compound; system; functional; remark; lowest hopping barrier (single jump) [eV]
Hf_i in amorphous Ni55W45; relaxed from the largest voids, mean over sites; r2SCAN; "this method missed its lab check; a learned potential made the glass; single hops understate the barrier to diffusion"; 2.82